Computed values

Formula, Symmetry, Case, Functional, Remark, Energy relative to its best terrace site [eV]
Cu, Fm-3m, "adsorbed atomic I on the (111) surface, unreconstructed, with the B step (close-packed, with a triangular microfacet), on the vicinal (332) surface with terraces 11.7 Å wide, one I per 7.6 Å of step, with I at the step, in an fcc hollow, bonded to 2 Cu of the step's edge and 1 Cu of the terrace", RPBE on rescaled PBEsol geometries, not checked against measurements, -0.23